| Formula | System | Theory | Remark | Result |
|---|---|---|---|---|
| H-terminated Si(001)-(2×1) under −1.5% in-plane strain | neutral Bi atom on Si's site, surface cell area 2.29 nm² | r2SCAN+rVV10 | the dopant has lost some of that site's bonds | mean bond distance from Bi in the top atomic layer to neighbouring host atoms 2.67 angstrom |
| surface reaction NiCl(ads) → Ni(ads) + Cl(ads) on Al-terminated NiAl(100) | - | RPBE//rev-vdW-DF2 | - | activation energy from the adsorbed reactant 0.34 eV |
| tetragonal P42/nmc phase of Hf0.5Zr0.5O2 with Al (6.25% of cation sites) and Ti (3.12% of cation sites), charge-balanced by vacancies on 1.56% of the O sublattice | zero stress, one Zr15Hf14Al2TiO63 special quasirandom structure (SQS) | HSE06 on r2SCAN+rVV10 geometries | not checked against measurements; the tetragonal cell is distorted, and is tetragonal only on average | highest occupied electronic level measured from that of the polar Pca2_1 structure, with energies lined up at the anions -0.05 eV; CBO with respect to the polar Pca21 phase, aligned at the anions -0.18 eV |
| amorphous In-Ga-Zn oxide (In:Ga:Zn = 5:1:6) | In atom (bonded to 5 O; 2.63 Å from the defect) at an O vacancy with one H 2.1 Å away (charge -1; as H on metal; the missing O was bonded to 2 In and 2 Zn; the metals nearest to the vacant site are In at 1.4 Å, Zn at 2.2 Å, Zn at 2.6 Å, Zn at 2.7 Å and In at 2.7 Å) | DFT-r2SCAN | such values missed their lab check, which had only other elements; a learned potential made the glass; the structure isn't a minimum in HSE06; it may ionize in a larger cell; metals trap two of the electrons, and in HSE06 such forms are almost never as stable as charge +1 | nuclear quadrupole interaction constant C_Q(¹¹⁵In) -224 MHz; electric field gradient asymmetry parameter 0.78 |
| polar orthorhombic (Pca21) Hf0.5Zr0.5O2 with Y on 6.25% of the cation sites and Ta on 6.25% of the cation sites | film orientation (001), 0% biaxial strain, single quasi-random Hf14Zr14Y2Ta2O64 supercell, lowest unconstrained path located for switching 32 formula units | HSE06 on r2SCAN+rVV10 geometries | not checked against measurements | ferroelectric switching energy barrier 39.7 meV per formula unit |
| polar o-phase (Pca21) Hf0.5Zr0.5O2 (111) layer between two grounded Ir (111) contacts | 6 cation planes thick, ordered alloy, fcc Ir strained to fit the film, abrupt single-domain model, polarization counted from cubic fluorite, polarized from bottom to top, with one O vacancy in the outermost layer at the bottom interface, one per 45 Å², neutral cell, planes counted from the interface that the polarization points away from | r2SCAN+rVV10 | not checked against measurements | mean cation Bader charge q_Bader in cation plane 1 2.55 e; mean cation Bader charge q_Bader in cation plane 2 2.67 e; mean cation Bader charge q_Bader in cation plane 3 2.67 e; mean cation Bader charge q_Bader in cation plane 4 2.67 e; mean cation Bader charge q_Bader in cation plane 5 2.67 e; mean cation Bader charge q_Bader in cation plane 6 2.55 e |
| COOH adsorbed on Mo(110) precovered with 1.1 PhMe per nm² | 1.75 nm² cell | RPBE//rev-vdW-DF2 | the same calculation in rev-vdW-DF2 missed its lab check on clean surfaces; the clean surface's cell may differ in width | weakening of adsorption relative to the clean surface (positive if weaker) 0.03 eV |
| V_Ga near the interface of SiO2 with the (1-100) face of GaN | 6.3 Å inside the GaN layer from interface no. 1, 4-fold N coordination | HISS | one site in one model; a metastable level in HSE06; a broken-symmetry spin state; the same calculation in HSE06 missed its lab check | trap energy E_T − E_V for the +1/0 transition, with respect to the GaN valence band 1.42 eV |
| In-doped rocksalt ZnO with In on 12.5% of cation sites and charge-compensating cation vacancies on 6.25% | zero stress, one Zn39In6O48 special quasirandom structure (SQS) | DFT (LDA) | not checked against measurements | lattice parameter a 4.268 angstrom |
| gas-phase dissociative electron attachment e⁻ + AlCl2(hmds) → AlCl(hmds) + Cl⁻ | hmds: bis(trimethylsilyl)amido | r2SCAN-D4//ωB97X-D3(BJ) | not checked against measurements | thermochemical threshold at 0 K 1.49 eV |
| amorphous In-Ga-Zn oxide (In:Ga:Zn = 3:2:1) | O atom (bonded to 2 In and 1 Ga; to 2 In and 2 Ga without the defect; 3.62 Å from the defect) at interstitial H (charge -1; as a hydroxyl; nearest metals Ga at 2.3 Å, Zn at 2.6 Å, In at 2.7 Å, Ga at 2.7 Å and Ga at 3.0 Å) | LAK on r2SCAN geometries | such values missed their lab check; a learned potential made the glass; it may ionize in a larger cell; metals trap two of the electrons, and in HSE06 such forms are almost never as stable as charge +1 | ¹⁷O quadrupolar coupling constant C_Q 3.69 MHz |
| InSb (space group F-43m) doped with 2.3×10²⁰ cm⁻³ Zn occupying 1.56% of the In sublattice | periodic dopant array, charge state q = 0, cell fixed to the undoped r2SCAN+rVV10 lattice, no SOC | LAK on r2SCAN geometries | not checked against measurements | dopant-induced VB edge shift (host-core reference) 0.028 eV; spectral weight retained by the valence band edge 99 %; atom-projected weight of Zn at the valence band edge E_V 0.5 %; ΔE_CBM (doped minus undoped, host cores aligned) 0.021 eV; spectral weight retained by the conduction band edge 100 %; Zn character of the CBM 0.5 % |
| Zn-W codoped zincblende AlN with 12.5% and 4.17% of the cations replaced, respectively | zero stress, one Al40Zn6W2N48 special quasirandom structure (SQS) | r2SCAN+rVV10 | not checked against measurements | lattice parameter a 4.412 angstrom |
| adsorbed SiCl4 on iPr-amd-precovered (1.3 nm⁻²) Co/Si-terminated CoSi(100) | 1.56 nm² cell, iPr-amd: N,N'-diisopropylacetamidinate | rev-vdW-DF2 | this method missed its lab check on clean surfaces; the clean surface's cell may differ in width | weakening of adsorption relative to the clean surface (positive if weaker) 0.16 eV |
| amorphous SiBCN containing 8 atomic percent hydrogen (modeled as Si28B24N54C8H10) | reaction Si-C + CH3OH → Si-OCH3 + H-C of one molecule with one Si-C bond, attack on Si bonded to 2 N and 2 C, cleaving one typical 1.81 Å bond to C that carries 2 B and 2 Si, at 81°, 104° and 132° to that bond | transition-state theory on r2SCAN+rVV10 | not checked against measurements; the glass is a bond-switching model; other bonds change too; this glass's gap and easiest reactions may be those of defects; rough, as the saddle's unstable mode wasn't resolved; the attacked bond doesn't fully break; no tunnelling or back reaction | log₁₀ k (k in s⁻¹, from the reactant complex, 400 °C) -9.2; reaction rate per bond at 400 °C in equilibrium with a gas reservoir at 1 bar (log10 of the value in s⁻¹) -11.6; log₁₀ k (k in s⁻¹, from the reactant complex, 900 °C) -0.2; reaction rate per bond at 900 °C in equilibrium with a gas reservoir at 1 bar (log10 of the value in s⁻¹) -4.9 |
| Ge(100)-2×1 with the dangling bond of every dimer atom saturated by one H | etch step (*Ge)2(*GeH)GeH + H2O(g) + H2O(g) → (*Ge)2GeH(OH) + *GeH2 + H2O(g) (H2O breaking the Ge-Ge dimer bond, with a second H2O as the proton's relay), 1.28 nm² supercell | transition-state theory on rev-vdW-DF2//r2SCAN+rVV10 | r2SCAN+rVV10 missed its lab check on barriers | log base 10 of the per-second reaction rate constant of the adsorbed species at 25 °C -7.0; log base 10 of the per-second reaction rate constant of the adsorbed species at 250 °C 0.6; log base 10 of the per-second reaction rate constant of the adsorbed species at 600 °C 4.6 |